La₂Ru intermetallic in Pnma | r2SCAN | average QTAIM atomic volume of La: 31.3 Å³ | average QTAIM atomic volume of Ru: 33.6 Å³
calcium silver germanide (Ca₂AgGe) in P4/mmm | r2SCAN | average QTAIM atomic volume of Ca: 14.5 Å³ | average QTAIM atomic volume of Ag: 31.5 Å³ | average QTAIM atomic volume of Ge: 35.7 Å³
In₂Sn₅ intermetallic in Immm | r2SCAN | Vzz at the In nucleus: -1.82 ×10²¹ V/m² | In quadrupolar asymmetry parameter ηQ: 0.79 | size of the In NMR quadrupolar coupling CQ: 34.0 MHz | highest pure quadrupole resonance frequency of indium: 5.37 MHz
C4H6ON2S2 in P-1 | r2SCAN+rVV10 | ΔEf: -0.1 eV atom⁻¹
lithium chromium vanadium oxide (Li₃Cr₂VO₆) in C2/m | r2SCAN+U | volume per atom: 9 Å³/atom
Cu₂AuZnAl intermetallic in P2₁/m | r2SCAN | number of electrons in occupied 3p states per Al atom: 2.5 | mean energy of the filled aluminum 3p states measured from the Fermi level: -3.85 eV
Sr2PaVS6 in P21/c | r2SCAN | ΔE_hull: 3 meV/atom | E_coh: 5.16 eV atom⁻¹ | volumetric mass density: 4.56 g cm⁻³ | formation energy E_f calculated with spin–orbit coupling (SOC): -1.928 eV atom⁻¹
ordered Sr₀.₂₅Ca₀.₇₅O in Pm-3m | r2SCAN | elastic stiffness constant C11: 216 GPa | elastic stiffness constant C12: 56.4 GPa | elastic stiffness constant C44: 70.8 GPa
Mg₈Pd₂Al intermetallic in C2/m | r2SCAN | reflectance (λ = 450 nm): 84 % | reflectance (λ = 550 nm): 84 % | reflectance (λ = 633 nm): 84 % | reflectance (λ = 650 nm): 84 %
Y₅Ag intermetallic in P4/mmm | r2SCAN | μ_0M_s: 0.044 T | spin polarization P at the Fermi energy: -5 %
Nb₂O₂F₃ in C2/c | r2SCAN | number of electrons in occupied 4d states per Nb atom: 2.9 | band center ε_4d − E_VBM of occupied Nb states: -4.25 eV | number of electrons in occupied 2p states per O atom: 4.8 | band center ε_2p − E_VBM of occupied O states: -5.71 eV | number of electrons in occupied 2p states per F atom: 5.6 | band center ε_2p − E_VBM of occupied F states: -6.69 eV
Cs₂USb₂S₆ in C2/m | HSE06 | calculated direct band gap: 1.88 eV | bandgap calculated with spin–orbit coupling (SOC): 1.49 eV | calculated min. direct gap (incl. SOC): 1.63 eV
barium zinc scandium oxide (Ba₃Zn₅Sc₂O₁₁) in F-43m | HSE06 | calculated direct band gap: 4.16 eV | bandgap calculated with spin–orbit coupling (SOC): 4.15 eV
hafnium zirconium manganese antimonide (Hf₄ZrMnSb₂) in I4/mcm | r2SCAN | density of states at the Fermi level: 0.70 per eV per atom
SrH₄P₂O₆ in P-1 | r2SCAN+rVV10 shifted to the HSE06 gap | n(589 nm) at 53° from c: 1.57 | n(589 nm) at 43° from c: 1.61 | principal refractive index at 589 nm (25° from b): 1.63
gadolinium yttrium iron oxide (Gd₃YFe₄O₁₂) in Pm | HSE06 | max. abs. magnetic moment per Gd atom (within atomic spheres): 6.87 Bohr magnetons | max. abs. magnetic moment per Fe atom (within atomic spheres): 3.99 Bohr magnetons